Calculated properties

an O vacancy near the interface of Hf0.5Zr0.5O2/SiO2 on Si(001) (0.9 Å into the amorphous SiO2 from interface 2, the first interface of SiO2 with Hf0.5Zr0.5O2, at a site bonded to 1 Si + 1 Zr) was studied in HSE06 (remark: one site in one model; one charge is only metastable; includes a wider rearrangement of the stack; this method missed its lab check), where its E(+2/+1) − EV, with EV of Si equals 3.57 eV, its trap depth below the Si conduction band, +2/+1 transition equals -2.45 eV, its +2/+1 CTL referenced to the VBM of amorphous SiO2 equals 7.12 eV, its energy from the +2/+1 transition level up to the amorphous SiO2 CBM equals 0.35 eV, its +2/+1 CTL referenced to the VBM of amorphous Hf0.5Zr0.5O2 equals 6.68 eV and its energy from the +2/+1 transition level up to the amorphous Hf0.5Zr0.5O2 CBM equals -1.37 eV.
O_i near the SiO2/Si(001) interface, biaxially stretched by 1.5% (5.1 Å into the amorphous SiO2 from interface 2, bonded to 1 O + 1 Si at charge 0, bonded to 2 Si at charge -2) was studied in r²SCAN (remark: one site in one model; the defect moves or rebonds away from this site; not converged with the cell's size; its depth differs with its charge; the same calculation in HSE06 missed its lab check), where its E(-1/-2) − EV, with EV of Si equals 0.41 eV.
Within TASK, an O vacancy with added H near the interface of Al-doped HfO2/SiO2 on Si(001) (0.5 Å into the amorphous SiO2 from interface 2, the first interface of SiO2 with HfO2) (remark: one site in one model; one charge is only metastable; includes a wider rearrangement of the stack; the same calculation in HSE06 missed its lab check) is found to have an E(+1/0) − EV, with EV of Si of 1.60 eV.
a Si vacancy near the interface of Si3N4 on Si(001) (9.3 Å into the Si from interface 1, at a site bonded to 4 Si) was studied in HSE06 (remark: one site in one model; one charge is only metastable; this method missed its lab check), where its E(+2/+1) − EV, with EV of Si equals -0.12 eV, its trap depth below the Si conduction band, +2/+1 transition equals 1.25 eV, its +2/+1 CTL referenced to the VBM of amorphous Si3N4 equals 1.45 eV and its energy from the +2/+1 transition level up to the amorphous Si3N4 CBM equals 2.99 eV.